| Crystal | Functional | Nearest-neighbour Hf_ads–N_surf distance [Å] | Minimum Hf(ads)-Hf(surf) bond distance [Å] | Nearest-neighbour N_ads–Hf_surf distance [Å] | Hafnium–bromine bond length in the adsorbate [Å] | Bromine–hydrogen bond length in the adsorbate [Å] | Hafnium–nitrogen bond length in the adsorbate [Å] |
|---|---|---|---|---|---|---|---|
| Hf(HBr)N adsorbed on Hf/N-terminated HfN(100) | rev-vdW-DF2 | 2.13 | 2.99 | 2.00 | 2.74 | 1.57 | 1.88 |